Simulation summary

When BiNiSbO6 [P42nm] is calculated with r2SCAN+U (remark: without LO-TO splitting), the highest-frequency Γ mode without LO–TO splitting is 737 1/cm.
When TaAg3Te2Se2 [Cmm2] is calculated with r2SCAN+rVV10 (remark: without LO-TO splitting), the highest-frequency Γ mode without LO–TO splitting is 253 1/cm.